First-principles data

Formula; System; Theory; Remark; ΔE_rxn (species adsorbed separately) [eV]
cyclo[CCHCH(O)CHCHCH]_ad + O_ad → cyclo[CCCH(O)CHCHCH]_ad + OH_ad on the (10-15) surface of Ru; -; rev-vdW-DF2; not checked against measurements; -0.06
elementary step NO* + * → N* + O* on Ir(111) with 9.7 O/nm² pre-adsorbed; periodic surface cell of 1.03 square nanometres; RPBE//rev-vdW-DF2; "not checked against measurements; the layer rearranges into a higher form than its reference, and a lower one may exist; the search may have missed a lower arrangement of the layer"; 1.37